DFT results

According to r²SCAN, the CaTi₂MoN₄(213̄0) surface (space group P6₃/mmc) has a surface energy per unit area of 1.1 J m⁻².
According to r²SCAN, the Ag₈Al₆RhHfF₃₂(201) surface (space group P1̄) has a surface energy per unit area of 0.4 J m⁻².
According to r²SCAN, the TiNi₂Rh(111) surface (space group P4/mmm) has a surface energy per unit area of 2.4 J m⁻².
At the r²SCAN level, the (011) surface of TlNbO3 (space group Amm2) shows a surface energy per unit area of 0.4 J m⁻².
According to r2SCAN+rVV10, the Cs₂Ba₂Te₃(0001) surface (space group R3̄m) has a surface energy per unit area of 0.1 J m⁻².
At the r²SCAN level, the (10-11) surface of Ti3Co4Be7Si (space group R-3m) shows a surface energy per unit area of 2.3 J m⁻².
At the r²SCAN level, the (111) surface of ZrNi4Zn (space group F-43m) (no spin) shows a surface energy per unit area of 2.1 J m⁻².
At the r2SCAN+rVV10 level, the Si₅C₅H₂(011̄3) surface (space group P3m1) (remark: may be polar) shows a surface energy per unit area of 2.5 J m⁻².
At the r²SCAN level, the Ca₁₈Mg₅PtO₂₄(012) surface (space group P1) shows a surface energy per unit area of 0.8 J m⁻².
According to r²SCAN, the NaGdPd₁₄S₁₆(010) surface (space group C2) (remark: perhaps lowered by a distortion) has a surface energy per unit area of 0.9 J m⁻².
At the r2SCAN+rVV10 level, the (2-1-12) surface of AgSb2Se6 (space group P-31m) shows a surface energy per unit area of 0.3 J m⁻².
According to r²SCAN, the (102) surface of Li2ZnF4 (space group P4122) has a surface energy per unit area of 0.7 J m⁻².
At the r²SCAN level, the InAlS₃(101̄1) surface (space group P6₁) shows a surface energy per unit area of 0.5 J m⁻².
According to r²SCAN, the hexagonal Y₃Ge₅(112̄0) surface (space group P6̄2c) has a surface energy per unit area of 1.0 J m⁻².
At the r²SCAN level, the ThRu₂Si₂(105) surface (space group I4/mmm) shows a surface energy per unit area of 1.9 J m⁻².
At the r²SCAN level, the Ti₉C₄O₂(112̄3) surface (space group P3̄c1) shows a surface energy per unit area of 2.2 J m⁻².
According to r2SCAN+rVV10, the HgCd₃Te₈(31̄2̄1) surface (space group R3̄) has a surface energy per unit area of 0.4 J m⁻².
According to r2SCAN+rVV10, the D03 TaW₃(211) surface has a surface energy per unit area of 4.0 J m⁻².
According to r2SCAN+U, the SrCa₂N₂(211) surface (space group Pbcn) has a surface energy per unit area of 0.8 J m⁻².
According to r²SCAN, the NbOsSi(013) surface (space group Pnma) has a surface energy per unit area of 2.6 J m⁻².
At the r²SCAN level, the La₂ZrO₅(013) surface (space group Pnma) shows a surface energy per unit area of 1.0 J m⁻².
According to GGA-PBEsol, the SrSc₂O₄(100) surface (space group Fd3̄m) has a surface energy per unit area of 0.8 J m⁻².
At the r2SCAN+rVV10 level, the Cs₂NaTlF₆(110) surface (space group Fm3̄m) shows a surface energy per unit area of 0.5 J m⁻².
At the r²SCAN level, the Ni₇Pd(110) surface (space group Fm3̄m) shows a surface energy per unit area of 2.3 J m⁻².
At the r²SCAN level, the Cd₃Sn(100) surface (space group Pmmn) shows a surface energy per unit area of 0.4 J m⁻².
According to r2SCAN+rVV10, the CoTe₃(001) surface (space group P2₁/c) (no spin) has a surface energy per unit area of 0.5 J m⁻².
At the r2SCAN+rVV10 level, the Y₂ThO₄ClF(011̄3) surface (space group P3̄m1) shows a surface energy per unit area of 0.8 J m⁻².
According to r²SCAN, the NaCu₃Zr₂O₆(213̄0) surface (space group P6₃/mcm) (remark: may be polar) has a surface energy per unit area of 1.0 J m⁻².
At the r²SCAN level, the Ta₂C(101̄7) surface (space group R3̄m) shows a surface energy per unit area of 3.0 J m⁻².
According to r²SCAN, the (01-12) surface of ScHfRe3Al (space group R3m) has a surface energy per unit area of 2.6 J m⁻².
At the r²SCAN level, the LaGdO₃(100) surface (space group Pnma) shows a surface energy per unit area of 1.0 J m⁻².
At the r²SCAN level, the AcCo₂Al₉(213̄1) surface (space group P6/mmm) (no spin) shows a surface energy per unit area of 1.4 J m⁻².